When S penetration into Pd(111) (1.7 S atoms/nm², from its most stable site on the surface to that up to 2.15 Å deep) is calculated with r²SCAN+rVV10 + harmonic transition-state theory on rescaled rev-vdW-DF2 geometries and vibrations (remark: not checked against measurements), the base-10 logarithm of the rate constant in s⁻¹ at 200 °C is -5.5, the base-10 logarithm of the rate constant in s⁻¹ at 300 °C is -2.3 and the base-10 logarithm of the rate constant in s⁻¹ at 400 °C is -0.1.